diamond cubic Si, (111) face, 12.6 Å film, hydrogen-capped by PBE => valence band maximum below the vacuum level 4.8 eV
InGaN2 (Pmc21), (010) surface, 11.7 Å film by PW91 => valence band maximum below the vacuum level 5.0 eV
rhombohedral LaGaO3, (11-20) face, 5.6 Å film by RPBE => valence band maximum below the vacuum level 5.5 eV
Si2CGe (Cm), (010) surface, 6.9 Å film by LDA => valence band maximum below the vacuum level 5.1 eV